First-principles data

SnRaCl₅F in Cm was studied in r2SCAN, where its mean nearest-neighbor distance dNN(F) equals 1.997 Å and its mean nearest-neighbor distance dNN(Cl) equals 2.445 Å.